crystal & space group & theory & remark & result \\
\hline
Sc$_{6}$Se$_{5}$S & C2/m & r2SCAN & - & imaginary part of the interband dielectric function at 3 eV 1.5; imaginary part of the interband dielectric function at 5 eV 7.2 \\
CaCuAlSi$_{2}$ & I-4m2 & r2SCAN & - & volume per atom 17.3 Å³/atom \\
tetragonal GeO$_{2}$ & - & r2SCAN & - & mean Bader effective charge Q$_{B}$ of Ge 2.60 e; mean Bader effective charge Q$_{B}$ of O -1.30 e \\
HfNiZn & P-62m & r2SCAN & - & imaginary part of the interband dielectric function at 3 eV 15; imaginary part of the interband dielectric function at 5 eV 6.6 \\
CaZnTi$_{2}$O$_{6}$ & C2/c & r2SCAN & - & average volume of calcium atoms by Bader partitioning 12.3 Å^3; average volume of zinc atoms by Bader partitioning 11.6 Å^3; average volume of titanium atoms by Bader partitioning 7.8 Å^3; average volume of oxygen atoms by Bader partitioning 16.2 Å^3 \\
HfTiPt$_{6}$ & P4/mmm & r2SCAN & - & calculated band-gap energy (incl. SOC) 0.00 eV \\
ScAgZnGa & F-43m & r2SCAN & - & real part of the relative permittivity at 633 nm -2.8; ε$_{2}$ at 633 nm 19 \\
Tl$_{2}$Dy$_{2}$ZrSe$_{6}$ & C2/m & HSE06 & 4f levels left out & calculated E$_{g}$ (direct) 2.11 eV; calculated band-gap energy (incl. SOC) 1.43 eV; calculated minimum direct band gap with spin-orbit coupling 2.04 eV \\
Ba2Pd3Bi5 & Ibam & r2SCAN+rVV10 & - & plasma frequency 3.30 eV; root mean square (RMS) electron velocity on the Fermi surface 5.38 ×10⁵ m/s; bulk resistivity × electron mean free path 25.9 ×10⁻¹⁶ Ω m²; minimum unscreened plasma frequency 2.14 eV; largest principal plasma frequency 4.05 eV; resistivity–mean free path product along the best axis 17.5 ×10⁻¹⁶ Ω m² \\
Cs$_{5}$TaO$_{4}$Cl$_{2}$ & Amm2 & HSE06 & - & calculated E$_{g}$ 5.34 eV \\
C$_{13}$H$_{18}$BrNO$_{2}$ & P2$_{1}$ & r2SCAN+rVV10 shifted to the HSE06 gap & - & absorption threshold for vertical transitions at α = 1 μm⁻¹ 5.27 eV; calculated onset energy in excess of the band gap E$_{g}$ 0.07 eV; absorption threshold for vertical transitions at α = 10 μm⁻¹ 5.30 eV; direct absorption coefficient at 589 nm 0.00 per μm; ideal solar cell efficiency for a 0.5 μm thick absorber with direct absorption only 0.0 % \\
C$_{30}$H$_{34}$N$_{8}$O$_{8}$ & P-1 & r2SCAN+rVV10 & - & valence-band separation E$_{v1}$ − E$_{v2}$ 0.01 eV \\
SrMg10Ag2 & Fmmm & r2SCAN & - & volume per atom 23.2 Å³/atom \\
Fe$_{2}$Co$_{5}$AlB$_{2}$ & P4/mbm & r2SCAN & - & magnetic moment per atom 1.05 Bohr magnetons per atom \\
KFe$_{3}$Cl$_{8}$ & C2/m & r2SCAN+U+rVV10 & - & volume per atom 25.7 Å³/atom \\
Pu$_{2}$O$_{2}$Cl & P-3m1 & HSE06 & - & calculated E$_{g}$ 0.23 eV \\
Li$_{2}$MgHfS$_{4}$ & I-4m2 & r2SCAN & - & per-atom electron population of the occupied Hf(5d) states 2.6; per-atom electron population of the occupied S(3p) states 5.1; VBM-referenced center of mass of the occupied S 3p partial DOS -2.24 eV \\
Zn5Ga6Al & C2/m & r2SCAN & - & EFG tensor eigenvalue V$_{zz}$ for Al -2.05 ×10²¹ V/m²; quadrupole asymmetry parameter for aluminum 0.05; magnitude of the Al quadrupole coupling constant 7.26 MHz; highest Al NQR frequency 2.18 MHz \\
C8H10Cl2O4Pb2 & P21/c & r2SCAN+rVV10 & - & b-axis electron effective mass 1.1 m0; m$_{e}$* along c 1.3 m0 \\
Rb6SnCl8 & R-3 & r2SCAN+rVV10 & - & valence-band hole effective mass within the ab plane 22 m0; hole mass parallel to the c-axis 28 m0 \\
Zr$_{6}$ON$_{5}$ & C2/m & r2SCAN & metallic, and in good metals electrons carry most of the heat & Pugh's ratio B/G 1.81; longitudinal wave speed c$_{L}$ 7.71 km/s; v$_{t}$ 4.34 km/s; average acoustic velocity 4.83 km/s; Debye temperature θ$_{D}$ 627 K; lower limit of lattice thermal conductivity 1.7 W/mK \\
AgMgCrF$_{6}$ & P-31c & r2SCAN+U & - & Curie temperature 0.82 K; magnetic ordering temperature in the mean-field approximation 1.1 K; Weiss temperature θ$_{W}$ 1.1 K; energy width of the spin-wave spectrum 0.26 meV; spin-wave exchange stiffness D 0.84 meV Å²; micromagnetic exchange constant 0.01 pJ/m \\
Y5In3Al & P63/mcm & r2SCAN & - & plasma frequency 1.90 eV; root mean square (RMS) electron velocity on the Fermi surface 2.49 ×10⁵ m/s; bulk resistivity × electron mean free path 37.9 ×10⁻¹⁶ Ω m²; minimum unscreened plasma frequency 1.52 eV; largest principal plasma frequency 2.49 eV; resistivity–mean free path product along the best axis 23.1 ×10⁻¹⁶ Ω m² \\
Fe$_{3}$Al$_{13}$ & R3c & r2SCAN & - & perceptual lightness L* 78; CIE a* 2; b* (CIELAB color) 0.00; CIELAB chroma 2 \\
BaMn$_{2}$O(PO$_{4}$)$_{2}$ & C2 & r2SCAN+U & - & electron mass 35° off the c-axis 44 m0 \\
Zr$_{11}$Co$_{4}$Cu$_{9}$ & Cmmm & r2SCAN & - & mean Bader effective charge Q$_{B}$ of Zr 1.31 e; mean Bader effective charge Q$_{B}$ of Co -1.33 e; mean Bader effective charge Q$_{B}$ of Cu -1.01 e \\
La$_{2}$YSn$_{2}$ & P4/mbm & r2SCAN & - & calculated E$_{g}$ 0.00 eV \\
Sr$_{2}$AgZn$_{3}$ & Cm & r2SCAN & - & per-atom electron population of the occupied Ag(4d) states 9.9; occupied Ag 4d band center relative to the Fermi level -5.02 eV; per-atom electron population of the occupied Zn(3d) states 10; occupied Zn 3d band center relative to the Fermi level -7.31 eV \\
Ni2PdF8 & C2/m & HSE06 & - & size of the largest magnetic moment inside any nickel atomic sphere 1.74 μ_B \\
C$_{12}$H$_{17}$KO & P2$_{1}$ & r2SCAN + SOC & - & spin splitting ΔE$_{VB}$ 0.00 meV; spin splitting Δ$_{CB}$ 0.00 meV \\
AlMnO6Te & C2/c & r2SCAN+U & - & magnitude of the Al quadrupole coupling constant 7.15 MHz; highest Al NQR frequency 2.09 MHz; EFG tensor eigenvalue V$_{zz}$ for Te 9.32 ×10²¹ V/m²; quadrupole asymmetry parameter for tellurium 0.16 \\
Ca$_{2}$Ni$_{3}$GaGe$_{4}$ & P-4m2 & r2SCAN & - & magnitude of the Ga quadrupole coupling constant 10.5 MHz; highest Ga NQR frequency 5.27 MHz \\